{"formula": "W on In's site with added H near the interface of amorphous Al2O3 on bixbyite In2O3(001)", "case": "3.7 Å into the bixbyite In2O3 from interface 1", "xc": "HISS", "remark": "one site in one model; the passivant doesn't stay bonded at the defect; the same calculation in HSE06 missed its lab check", "+4/+3 ionization level above the VBM of bixbyite In2O3 [eV]": 2.36, "+3/+2 ionization level above the VBM of bixbyite In2O3 [eV]": 3.24}